{"compound": "bare GaP(110)", "system": "etch step *GaCl2 + Cl2(g) → *GaCl2-Cl + Cl (on 1 P), where Cl is shared with Ga (Cl2 splitting its Cl-Cl bond; once the site has reacted with 2 Cl2), 1.25 nm² cell", "method": "HSE06-D3(BJ)//r2SCAN+rVV10", "remark": "its k-points omit Γ, so the gap may be too wide; the molecule first splits at other atoms; the saddle covers only a later part of the step", "theoretical Eg of the thin slab at the TS, surface states included [eV]": 2.34}
{"compound": "hydroxylated m-HfO2(001) slab with 7.6 bridge-bonded OH per nm² of surface", "system": "surface Hf atom (bonded to 6 O, and to N of the adsorbate; 1.1 Å below the adsorbate-free surface's top heavy atom) beside the adsorbed product of the step O-Hf(C5H5)(NMe2)2* + H2O → O-Hf(C5H5)(NMe2)(OH)* + HNMe2 (earlier: HfCp(NMe2)3 binds at O-H and loses NMe2 as HNMe2), surface coverage 0.95 nm⁻²", "method": "r2SCAN on r2SCAN+rVV10 geometries", "remark": "the product may have lower forms", "ground-state Bader charge of Hf [e]": 2.61, "QTAIM charge of Hf in the presence of the core hole, including the hole's charge [e]": 2.72}
{"compound": "product complex of the gas-phase ligand exchange Mo((CH3)3CN)2(N(CH3)2)2 + AlH3 → MoH((CH3)3CN)2(N(CH3)2) + AlH2(N(CH3)2)", "system": "S = 0", "method": "r2SCAN-D4//ωB97X-D3(BJ)", "remark": "not checked against measurements", "enthalpy at 298 K with respect to the infinitely separated reactants [kJ/mol]": -202.3}
{"compound": "aqueous conversion of [La(C6H4O2)2(H2O)5]⁻ (tricapped trigonal prismatic, singlet, ligand bound by 4 phenolic O) to [La(C6H4O2)2(H2O)3]⁻ (capped octahedral, singlet, ligand bound by 4 phenolic O)", "system": "balanced by liquid water; ligand, in any protonation state: catecholate", "method": "ωB97M-V/SMD//B3LYP-D4 with 12 explicit outer waters and a learned potential's vibrations", "remark": "not checked against measurements; unsure by about 10 kJ/mol", "standard Gibbs free energy change at 25 °C [kJ/mol]": 10.0}
{"compound": "luzonite-type Ga3AlAs4", "system": "Cr at the Ga position, atomically ordered alloy", "method": "r2SCAN with HSE06 band edges", "remark": "this method missed its lab check on levels", "zero-phonon line for hole capture in charge state -1 [eV]": 0.90, "E_rel (h⁺ capture at q = -1) [eV]": 0.13, "average phonon energy for hole capture in charge state -1 [meV]": 23, "S (Huang–Rhys, lower bound) for h⁺ capture at q = -1": 5.5, "classical nonradiative hole-trapping barrier (defect charge -1 before capture) [eV]": 1.13, "PL FWHM (300 K, hole capture, initial charge -1) [eV]": 0.20}
{"compound": "HfZrO4", "space_group": "P-1, triclinic", "system": "W at the Hf position, atomically ordered alloy", "method": "r2SCAN with HSE06 band edges", "remark": "spin-orbit coupling matters here, and is left out; less sure for a partly filled d or f shell; a charge may not be stable; the carriers may be the host's own; the host's gap may be too narrow", "(2-/4-) thermodynamic transition level above the valence band edge [eV]": 5.21, "(2-/4-) thermodynamic transition level below the conduction band edge [eV]": 0.17}
{"compound": "gas-phase oxidative addition of HF to Ru(dmbd)(CO)2 to give RuH(dmbd)F(CO)2", "system": "dmbd: 2,3-dimethylbutadiene", "method": "ωB97X-D3(BJ)", "entropy of reaction at 298 K and 1 bar [J/(mol K)]": -146.0, "ΔZPE_rxn [kJ/mol]": 5.8}
{"compound": "Cu", "space_group": "Fm-3m, cubic", "system": "substitutional Ni-F pair (both on Cu sites), supercell size: 108 sites", "method": "r2SCAN meta-GGA", "remark": "this method missed its lab check on indium's pairs in Cu and Ag", "maximum binding energy among the configurations examined (attraction positive) [eV]": 0.003}
{"compound": "alpha-Al2O3", "system": "complex of F at the O position and Hf at the Al position, charge -2, atom: Hf with 5 O at 2.08 to 2.46 Å, 1 F at 2.18 Å and 1 Al at 2.60 Å, part of the defect", "method": "r2SCAN meta-GGA", "ground-state Bader charge of Hf [e]": 1.21}
{"compound": "a bilayer of H-MoSeTe (Se-Mo-Te from the bottom) on H-MoSeTe (Te-Mo-Se from the bottom) in AbA BaB stacking", "system": "sites lettered from the bottom, anions in capitals", "method": "rev-vdW-DF2", "remark": "not checked against measurements", "valence band edge Ev relative to the vacuum above the top surface [eV]": -4.421, "CB edge position vs. top vacuum level [eV]": -3.761}
{"compound": "an extra Ge atom in amorphous sp²-bonded BN", "system": "charge +2, Fermi level at mid-gap, mean over cells' lowest sites", "method": "DD-PBE0 on r2SCAN geometries", "remark": "not checked against measurements; the glass is a bond-switching model; the glass settled further in some cells", "solution energy relative to a free germanium atom [eV]": -3.16}
{"compound": "amorphous Ga-Zn-O with Ga:Zn = 5:1", "system": "Ga atom (bonded to 5 O; 2.55 Å from the defect) at an O vacancy holding two H (charge +2; as one H on metal and a hydroxyl; the missing O was bonded to 3 Ga; nearest metals Ga at 1.8 Å, Ga at 1.8 Å, Ga at 2.5 Å, Ga at 3.3 Å and Ga at 3.4 Å)", "method": "r2SCAN meta-GGA", "remark": "such values missed their lab check; a learned potential made the glass", "nuclear quadrupole coupling constant C_Q of ⁷¹Ga [MHz]": 9.1, "asymmetry parameter of the nuclear quadrupole interaction": 0.85}